First-principles data

crystal, system, functional, remark, "change in ideal work of separation per segregant atom, Rice-Wang thermodynamic model, segregant on the Si₃N₄ fracture surface (negative if embrittling) [eV]"
interfacial Zr in the Rh(111)/Si₃N₄(0001) coincidence interface (beta polymorph of Si₃N₄), "A = 1.56 nm² per solute, coincidence lattice of 25:3 surface meshes, azimuthal rotation 30°, Si₃N₄ strained by 2% and 2%", RPBE, "the same calculation in r2SCAN missed its lab check; an idealized interface, with no sites tried inside the Si3N4; the fracture surfaces are metastable; includes a transfer of charge that parted faces wouldn't have", 1.11